Q: What does r²SCAN give for FeIr4 in I4/m?
A: The elastic constant (C16) is -43.9 GPa.

Task: estimate the r²SCAN result for La2IrCu in No. 38.
Answer: electrons per atom (filled shells, Cu 3d) 9.7 and band centre from the Fermi level (filled shells, Cu 3d) -3.33 eV

Q: What does r2SCAN+rVV10 give for LiCl2 in No. 2?
A: The energy of formation is -1.44 eV per atom.

Task: estimate the r2SCAN+rVV10 result for La3Mg2Bi6 in No. 12.
Answer: mean Bader basin volume (La) 25.0 Å³, mean Bader basin volume (Mg) 8.6 Å³ and mean Bader basin volume (Bi) 42.8 Å³

Q: What does r2SCAN+SOC give for Cs2PdSe2 in Immm?
A: The valence spin splitting is 0.00 meV, the valence spin splitting coefficient α is 0.00 eV Å, the conduction spin splitting is 0.00 meV and the conduction spin splitting coefficient α is 0.00 eV Å.

Q: What does r2SCAN+rVV10 shifted to the HSE06 gap give for Pd(O2)F2 in No. 2?
A: The calculated onset above band gap is 0.05 eV, the onset of direct absorption at 10 per μm is 2.26 eV, the direct absorption at 589 nm is 0.00 per μm and the efficiency of an ideal solar cell 0.5 μm thick by direct absorption is 17.9 %.

Task: estimate the r²SCAN result for NiPt3Ga in No. 63.
Answer: bulk modulus 228 GPa

Q: What does r²SCAN give for YCo4Ga8 in No. 139?
A: The log moment slope with log volume is 2.91 and the hydrostatic bulk modulus is 121 GPa.

Task: estimate the r2SCAN shifted to the HSE06 gap result for LiPmSe2 in No. 166.
Answer: refractive index at long wavelengths 2.49, electronic permittivity 6.19, refractive index at 589 nm 2.68, birefringence at long wavelengths 0.107, birefringence at 589 nm 0.142 and onset of direct absorption at 1 per μm 3.24 eV

Task: estimate the r²SCAN result for K4AmF10 in No. 12.
Answer: calculated band gap 1.02 eV

Q: What does HSE give for langbeinite-type K2Ca2(SO4)3 in No. 198?
A: The calculated band gap is 7.26 eV.

Q: What does r²SCAN give for CaAuF6 in No. 2?
A: The mean field temperature is 105 K, the Curie Weiss temperature is -105 K, the magnon bandwidth is 54 meV and the fastest magnon speed is 54 km/s.